## Mo<sub>3</sub>Si (space group #223), Cr at the Si position
RPBE on r2SCAN geometries results
magnetic moment on the Cr atom: 1.69 μ_B

## bare Ge(100) in the p(2×2) buckled-dimer reconstruction, C atom (in CH3; bonded to 3 H, and to Ge of the surface) of reacted Pt(MeCp)Me3 (split into C8H13Pt (on Ge) and CH3 (on Ge)), θ = 0.78 nm⁻²
r2SCAN ΔSCF on r2SCAN+rVV10 geometries results
remark: its lab check passed, but had no case like this; other products may be lower
C 1s binding energy (referenced to the vacuum level of the adsorbate-free surface, calibrated to one measured line): 288.42 eV